Calculated properties

| compound | space group | functional | remark | result |
|---|---|---|---|---|
| cubic YSn2TaO6 | #225 | r²SCAN | - | formation energy -2.3 eV per atom |
| tetragonal Ti2CoAl3 | #123 | r²SCAN | - | net magnetic moment 0.0 μB per atom |
| hexagonal MoPTe | #194 | r2SCAN+D4 | - | volume 21 Å³ per atom |
| monoclinic BiBr3 | #14 | r2SCAN+D4 | without LO-TO splitting | highest zone-center phonon frequency 188 cm⁻¹ |